Calculated properties

1. tetragonal LaPd4Te2 in P4_2/mnm: DFT (r2SCAN) shear elastic modulus 31 GPa, Young's modulus E 85 GPa
2. orthorhombic Ba2O(1 3 0) slab in Ibam: r2SCAN+rVV10 surface energy σ 0.3 J/m^2
3. monoclinic KBi3O5 in Pc: hybrid DFT (HSE06) theoretical E_g (direct) 3.17 eV
4. La3BiMgO4 in I4mm: HSE06 with spin-orbit coupling theoretical energy gap 0.3 eV
5. W4BeB4 in Cmcm: DFT-PBEsol E_f -0.4 eV/atom
6. monoclinic Sr3CuO2(O2)2(1 0 0) slab in P2_1/c: r2SCAN+U surface energy σ 0.5 J/m^2
7. orthorhombic rubidium metatitanate (Rb2TiO3) in Cmce: hybrid DFT (HSE06) theoretical energy gap 5.6 eV
8. monoclinic Hf17Ge18(0 0 1) slab in P2_1: the study of adsorption in HSE06+D4 (starting from r2SCAN's structures) hydrogen adsorption energy E_ads at the HSE06-D4 level -0.56 eV, nitrogen adsorption energy E_ads at the HSE06-D4 level -1.24 eV, ΔE_H* − ΔE_N* at the HSE06-D4 level 0.68 eV